DFT results

crystal & case & theory & remark & rise of the F (at 5.91 fs) [Å] & rise of the F (at 12.35 fs) [Å] & rise of the F (at 18.33 fs) [Å] & rise of the F (at 26.37 fs) [Å] & rise of the F (at 35.26 fs) [Å] & rise of the F (at 44.26 fs) [Å] \\
\hline
initially bare monoclinic HfO2(-111), then modified (added HF: 0.8 per nm²) & recoil ejection of F from the surface, kick along the outward normal to the F atom, which has 2 F-Hf bonds to the surface and lies 0.81 Å below the highest atom, 1.31 nm² cell at 0 K, one trajectory after a recoil of 8.47 eV & r2SCAN molecular dynamics & the fragment may still share charge with the slab where its flight was stopped & 0.54 & 1.07 & 1.52 & 2.05 & 2.57 & 3.05 \\